When the band of the Si-O stretch of OH bonded to Hf and Si (one mode per cell) at the reacting site before the step O-HfCl3* + N2H4 → O-HfCl2(NHNH2)* + HCl (earlier: HfCl4 binds at O-H and loses Cl as HCl) on α-cristobalite SiO2(101) with 4.9 single silanols per nm² (1.6 nm² cell) is calculated with rev-vdW-DF2 (remark: such values missed their lab check in r2SCAN+rVV10; less sure, as it couples to atoms that were held), the vibrational frequency in the harmonic approximation is 799 cm⁻¹.